Computed values

bare TiN (100) substrate, surface Ti atom (bonded to 5 N, and to O of the adsorbate; level with the adsorbate-free surface's top heavy atom; one of 2 alike) beside reacted tBuCOOH (split into C5H9O2 (on Ti) and H (on Ti)), surface coverage 0.86 nm⁻² by r2SCAN on r2SCAN+rVV10 geometries (remark: other products may be lower) → ground-state partial charge on Ti from Bader analysis 1.95 e, final-state Bader charge of Ti, including the core-hole charge 1.57 e
anatase TiO<sub>2</sub> in No. 141, pair made of fluorine on the oxygen site and nitrogen on the oxygen site, q = 0 by r2SCAN → atoms-in-molecules (AIM) charge of one titanium atom 3.1 Å from the defect's center 2.26 e, atoms-in-molecules (AIM) charge of one titanium atom 3.2 Å from the defect's center 2.32 e, atoms-in-molecules (AIM) charge of one oxygen atom 3.3 Å from the defect's center -1.16 e, atoms-in-molecules (AIM) charge of one oxygen atom 3.4 Å from the defect's center -1.15 e, O Bader charge averaged over 2 atoms located 3.7 Å from the center of the defect -1.17 e, O Bader charge averaged over 2 atoms located 3.9 Å from the center of the defect -1.16 e